Calculated properties

crystal & space group & case & theory & remark & result \\
\hline
As₃Nb₄P₃Ta₂ & Imm2, orthorhombic & V_As⁰ center (site 1 of 3), 48-atom host supercell & r²SCAN+SOC & - & DOS near EF (about ±0.4 eV) 0.281 states/eV per atom \\
Mg₁₅Y & P6̄m2, hexagonal & Li_Mg center (site 5 of 5), 1-in-30 replacement & DFT-HSE06 & - & DOS near EF (about ±0.4 eV) 0.402 states/eV per atom \\
Sc4SbTe3S & Cm & - & SG4 & - & DOS near EF (about ±0.4 eV) 0.339 states/eV per atom \\
NS₃Se₃Y₈ & R3̄m, rhombohedral & - & DFT (LDA) & - & DOS near EF (about ±0.4 eV) 0.409 states/eV per atom \\
L21 AlAu₂Sc & - & Ga_Al center, 1-in-8 replacement & r²SCAN+rVV10 & - & DOS near EF (about ±0.4 eV) 0.387 states/eV per atom \\
MgPd₂Sb & Fm3̄m, cubic & - & r²SCAN+rVV10+SOC & - & DOS near EF (about ±0.4 eV) 0.304 states/eV per atom \\
C₆HfNb₃Ta₂ & P3m1, trigonal & P_C center (site 5 of 6), 1-in-24 replacement & DFT-r2SCAN & - & DOS near EF (about ±0.4 eV) 0.286 states/eV per atom \\
Ga₂SnTi₅ & Fmmm, orthorhombic & Al_Sn center, 1-in-4 replacement & DFT-r2SCAN & - & DOS near EF (about ±0.4 eV) 1.155 states/eV per atom \\
Hf₃S₂Se₆Ta & P2/m, monoclinic & Se_S⁰ center, 36-atom host supercell & rVV10 & - & DOS near EF (about ±0.4 eV) 0.319 states/eV per atom \\
Ga₆NTa₁₀ & P3̄1m, trigonal & Cd_Ga center, 1-in-12 replacement & DFT (LDA) & doubtful: the average over energy may be far from the value at the Fermi level itself, and can even change the other way & DOS near EF (about ±0.4 eV) 0.447 states/eV per atom \\
S₄SbSc₈Ta & Amm2, orthorhombic & - & vdW-DF-cx & - & DOS near EF (about ±0.4 eV) 0.768 states/eV per atom \\
Ge₃NZr₅ & P6₃/mcm, hexagonal & Zr_Ge⁰ center, 36-atom host supercell & HISS & - & DOS near EF (about ±0.4 eV) 0.372 states/eV per atom \\
Ta2Nb2MoP5 & P-6m2 & neutral Ta interstitial, 30-atom cell & DFT-r2SCAN & - & DOS near EF (about ±0.4 eV) 0.356 states/eV per atom \\
Ba₂CuO₄Zn & P4/mmm, tetragonal & Li_Cu center, 1-in-4 replacement & DFT-r2SCAN & - & DOS near EF (about ±0.4 eV) 0.067 states/eV per atom \\
F₈InPd₂ & C2/m, monoclinic & V_F⁰ center (site 3 of 3), 33-atom host supercell & r²SCAN+SOC & doubtful: the average over energy may be far from the value at the Fermi level itself, and can even change the other way & DOS near EF (about ±0.4 eV) 0.254 states/eV per atom \\
Ti4MnCu & P4/mmm & Zr substituting for Ti (13-fold site), 1 in 16 & HISS & - & DOS near EF (about ±0.4 eV) 0.685 states/eV per atom \\
Co₂Ge₂NiRu₅Si₆ & P1, triclinic & - & DFT-PBEsol & - & DOS near EF (about ±0.4 eV) 0.564 states/eV per atom; ΔE_mix vs. R3 CoNi₃GeSi₃ and R3 CoRu₃GeSi₃ -18.48 meV atom⁻¹ \\
AgAuPd₂Sn₄ & P2/m, monoclinic & V_Sn⁰ center (next to 2 Ag, 1 Au and 3 Pd), 32-atom host supercell & HISS & - & DOS near EF (about ±0.4 eV) 0.320 states/eV per atom \\
CoCrO4 & Cmcm & - & DFT-r2SCAN & - & DOS near EF (about ±0.4 eV) 0.266 states/eV per atom; spin polarisation of the electronic states near the Fermi level 97.25 %; highest spin magnetic moment among all atomic sites 0.833 Bohr magnetons \\
Ag₅Cu₃ & C2/m, monoclinic & Co_Cu center (12-fold site), 1-in-9 replacement & DFT-PBEsol & doubtful & DOS near EF (about ±0.4 eV) 0.372 states/eV per atom \\
Al₄Pt₇Sn & Cm, monoclinic & pair in the far arrangement & DFT-r2SCAN & - & DOS near EF (about ±0.4 eV) 0.329 states/eV per atom \\
IrY₅Zn₄ & P4/mmm, tetragonal & Zn_Y⁰ center (site 3 of 3), 40-atom host supercell & DFT-PBEsol & - & DOS near EF (about ±0.4 eV) 0.750 states/eV per atom \\
HfSnZr & P31m, trigonal & Ti_Hf center, 1-in-9 replacement & r²SCAN+D3(BJ)+SOC & - & DOS near EF (about ±0.4 eV) 0.567 states/eV per atom \\
Ir₃RhSr₂ & R3̄m, rhombohedral & Na_Sr center, 1-in-8 replacement & DFT-PBEsol & - & DOS near EF (about ±0.4 eV) 1.020 states/eV per atom \\
BaPtAl6 & P4/mmm & - & DFT (LDA) & - & DOS near EF (about ±0.4 eV) 0.294 states/eV per atom \\
AuNi₈Pt₈Sc₄Zn₃ & Fmm2, orthorhombic & - & DFT-r2SCAN & - & DOS near EF (about ±0.4 eV) 0.613 states/eV per atom; ΔE_mix vs. Imm2 ScNi₂Pt₂Au and Imm2 ScNi₂Pt₂Zn -8.818 meV atom⁻¹ \\
Al₃OsU₂ & P6₃/mmc, hexagonal & - & rVV10 & - & DOS near EF (about ±0.4 eV) 1.624 states/eV per atom; spin polarisation of the electronic states near the Fermi level 49.99 %; highest spin magnetic moment among all atomic sites 2.082 Bohr magnetons \\
Al2VO5 & Cmcm & - & DFT-PBEsol & - & DOS near EF (about ±0.4 eV) 0.343 states/eV per atom; spin polarisation of the electronic states near the Fermi level 98.59 %; Hill-averaged shear modulus GH 97.78 GPa; VRH Young's modulus 251.5 GPa; highest spin magnetic moment among all atomic sites 0.797 Bohr magnetons; polycrystalline Poisson's ratio ν (Hill average) 0.286 \\
MgTa3Fe8 & P3m1 & neutral Fe vacancy (site 2 of 4), 36-atom cell & DFT-PBEsol & doubtful & DOS near EF (about ±0.4 eV) 1.114 states/eV per atom; spin polarisation of the electronic states near the Fermi level -3.83 %; highest spin magnetic moment among all atomic sites 1.297 Bohr magnetons \\
AgAl₄Cu₂ & R3̄m, rhombohedral & - & mBEEF & - & DOS near EF (about ±0.4 eV) 0.271 states/eV per atom \\
NTa & P6̄2m, hexagonal & Cu_Ta center (3-fold site), 1-in-18 replacement & DFT-r2SCAN & - & DOS near EF (about ±0.4 eV) 0.192 states/eV per atom \\
AuC₂SV₄ & P6̄m2, hexagonal & - & DFT-PBEsol & - & DOS near EF (about ±0.4 eV) 0.654 states/eV per atom \\